Calculated properties

- orthorhombic NaLiCu<sub>2</sub>Se<sub>2</sub> [Immm, orthorhombic], under biaxial strain of -2% in the (001) plane: DFT-PBEsol strain-induced change in total energy 2.027 meV/atom, average in-plane stress (tensile positive) -0.662 GPa